Computed values

Crystal; Theory; E_rel (start = 0) [eV]
Si: silicon with 1 Al and 1 F added, in charge state +1, structure 9fe602; PBEsol; 0.00